Calculated properties

ZrB2 (P6/mmm), Rh migration by the interstitial mechanism; optB86b-vdW on r2SCAN geometries (remark: not checked against measurements; may not be converged with the cell's size); highest saddle-point energy along the Rh diffusion path relative to bulk Rh: 10.29 eV
hexagonal Hf (P6_3/mmc, No. 194), Mn hopping between interstitial positions; PBEsol on r2SCAN geometries (remark: not checked against measurements); highest saddle-point energy along the Mn diffusion path relative to bulk Mn: 1.95 eV
hexagonal TaN (P-62m, No. 189), Ga hopping between interstitial positions; PBEsol on r2SCAN geometries (remark: not checked against measurements; may not be converged with the cell's size); highest saddle-point energy along the Ga diffusion path relative to bulk Ga: 10.65 eV
Ti (P63/mmc), Ni migration by the interstitial mechanism; PBEsol on r2SCAN geometries (remark: not checked against measurements); highest saddle-point energy along the Ni diffusion path relative to bulk Ni: 1.23 eV